Computed values

Compound & Case & Theory & Remark & Result \\
\hline
an O vacancy near the interface of amorphous SiO2 on monolayer MoS2 & 2.7 Å into the amorphous SiO2 from interface 1, at a site bonded to 2 Si, Fermi level at the VBM of monolayer MoS2, against O2 molecules & HSE06+D3(BJ) & one site in one model; not checked against measurements & E^f (q = +1) 5.98 eV; E^f (q = 0) 5.67 eV \\
a-Al$_{2}$SiO$_{5}$ & reaction Al-O + H2O → Al-OH + H-O of one molecule with one Al-O bond, lowest located in a site search for this bond type & r2SCAN+rVV10 & this method missed its lab check on reaction energies; a learned potential made the glass; the search is unsure in glasses with a metal; the attacked bond doesn't fully break & Δ$_{r}$E relative to the infinitely separated molecule and glass, negative if exoergic -1.88 eV \\
gas-phase dissociative ionization e⁻ + GaMe2(OH2) → GaMe2⁺ + H2O + 2 e⁻ & - & r2SCAN-D4//ωB97X-D3(BJ) & not checked against measurements & 0 K thermochemical threshold energy 6.34 eV \\
amorphous SiO2 with 4.1 Si-CH3 per nm² & etch step (*O)3Si(CH3) + HF(g) → (*O)3SiF + CH4(g) (HF replacing CH3), site with one Si atom initially bonded to three O (1.62, 1.64, 1.67 Å) and one C (1.85 Å), 1.45 nm² surface cell & r2SCAN+rVV10 & one patch of a glass that a learned potential made; one site of one small amorphous model & silicon-fluorine distance in the transition-state geometry, for the bond that forms 1.94 Å; carbon-hydrogen distance in the transition-state geometry, for the bond that forms 1.34 Å; fluorine-hydrogen distance in the transition-state geometry, for the bond that breaks 1.18 Å; silicon-carbon distance in the transition-state geometry, for the bond that breaks 2.12 Å; lower bound on ν‡, the imaginary frequency at the saddle point 865 cm⁻¹ \\
NH$_{2}$/NH-terminated β-Si$_{3}$N$_{4}$(0001) (6.0 NH$_{2}$ nm⁻², 6.0 NH nm⁻²) & band of the umbrella of CH3 bonded to C (one mode per cell) at the reacting site after the step N-H* + Si(nPr)Cl3 → N-Si(nPr)Cl2* + HCl, cell area 1.5 nm² & DFT (PBEsol) & such values missed their lab check in r2SCAN+rVV10; the product may have lower forms & ω$_{harm}$ 1334 cm⁻¹ \\
a-Al$_{2}$O$_{3}$ (7.2 OH/nm²) & surface Al atom (bonded to 5 O, and to O of the adsorbate; 2.0 Å below the adsorbate-free surface's top heavy atom) beside intact adsorbed iPrOH, at a coverage of 0.90/nm² & r2SCAN ΔSCF on r2SCAN+rVV10 geometries & one small patch, and a learned potential made the glass; the surface is metastable, as it has a lower form & Al 2p3/2 BE shift from the substrate signal 0.70 eV; ΔBE_initial(Al 2p3/2) vs. substrate peak 0.56 eV; final-state component of the Al 2p3/2 CLS (referenced to the substrate line) 0.14 eV \\
reaction RhCl(CO)$_{2}$* + O* → RhCl(CO)* + CO$_{2}$* on the Rh(211) surface & - & harmonic transition-state theory on RPBE//rev-vdW-DF2 & the saddle is only one stage's, and another may be higher; DFT didn't follow the whole path & lg(k$_{f}$/s⁻¹) at 200 °C, site-normalised, unit coverages -0.5; lg(k$_{f}$/s⁻¹) at 300 °C, site-normalised, unit coverages 1.8; lg(k$_{f}$/s⁻¹) at 400 °C, site-normalised, unit coverages 3.5; log10(k$_{rev}$/s⁻¹) at 300 °C, per site at unit coverages 7.5 \\
freestanding (001)-oriented nonpolar Pbcn ZrO$_{2}$ thin film with a thickness of 5 cation layers & indexed with a = 5.0 Å, b = 5.6 Å, c = 5.2 Å, no adsorbates & PBEsol on r2SCAN+rVV10 geometries & not checked against measurements & E(parent bulk) − E(monoclinic P21/c bulk) 159.5 meV per cation \\
Zn/Hf co-substituted wurtzite GaN with cation-site fractions of 16.7% Zn and 16.7% Hf & 0 GPa, one Ga$_{32}$Zn$_{8}$Hf$_{8}$N$_{48}$ quasirandom supercell, spatially uniform +P to −P switching through P6_3/mmc & r2SCAN+rVV10 & this method missed its lab check; real films switch at far lower fields & forward-switching intrinsic E$_{c}$, from the steepest gradient of the energy–polarization path 24.2 MV/cm; E$_{c}$,int from the path's maximum slope, backward direction 25.2 MV/cm \\
decomposition of surface-bound MoOCl$_{4}$ to surface-bound MoCl$_{4}$ and O on Mo(110) already carrying 10.7 O adatoms per nm² & surface cell area 1.12 nm² & harmonic transition-state theory on optB88-vdW//rev-vdW-DF2 & the same calculation in rev-vdW-DF2 missed its lab check on clean surfaces' barriers; the layer has a lower arrangement that the search missed; the barrier may be far too high, as the path may not begin at the reactant's lowest pose; the layer rearranges into a higher form than its reference, and a lower one may exist; may be too fast, as any rise to the separated fragments isn't counted & common logarithm of the reaction probability per surface collision from the gas phase at 300 °C, layer blocking not included 0.0 \\
reaction Mo(CH3NCH2)(N(CH3)2)3* → Mo(N(CH3)2)3* + CH3NCH2* on Mo/N-terminated β-Mo2N(001) & - & r2SCAN+rVV10//rev-vdW-DF2 & the same calculation in rev-vdW-DF2 missed its lab check & forward activation barrier from the adsorbed reactant 0.51 eV \\
free-standing brookite TiO$_{2}$ nanosheet with (001) faces and 6 cation layers & indexed with a = 9.2 Å, b = 5.4 Å, c = 5.1 Å, no adsorbates & r2SCAN+rVV10 & not checked against measurements & mean nearest-neighbor cation–anion distance in cation layer 1 from the surface (two-face average) 1.835 Å; mean nearest-neighbor cation–anion distance in cation layer 2 from the surface (two-face average) 1.915 Å; mean nearest-neighbor cation–anion distance in cation layer 3 from the surface (two-face average) 1.941 Å \\